MgO, Na–Ti complex (Na(Mg)–Ti(Mg)), charge -1, spin 1, about C2v symmetry, nucleus: Na with 6 O at 2.21 to 2.23 Å, part of the defect, 2.96 Å from the atom with the most spin by r2SCAN on HSE06 geometries => ²³Na quadrupolar coupling constant C_Q 0.39 MHz, ∫(ρ↑ − ρ↓) dV over the atom's Voronoi cell 0.003 electrons